Computed values

An Y–vacancy defect pair ($\mathrm{Y_{Zr}}$–$\mathrm{V_{O}}$) in monoclinic zirconium(IV) oxide [P2$_{1}$/c] (charge state -1, at the O site coordinated by 3 Zr at 2.05–2.16 Å) was studied in r2SCAN (remark: such values missed their lab check, which had only other elements), where its Zr 3d binding energy shift relative to defect-free bulk in the initial-state approximation (single atom 2.7 Å from the defect centre) equals -0.80 eV, its Zr 3d binding energy shift relative to defect-free bulk in the initial-state approximation (single atom 2.9 Å from the defect centre) equals -0.56 eV, its Zr 3d binding energy shift relative to defect-free bulk in the initial-state approximation (single atom 3.4 Å from the defect centre) equals -0.25 eV and its Zr 3d binding energy shift relative to defect-free bulk in the initial-state approximation (single atom 4.1 Å from the defect centre) equals -0.27 eV.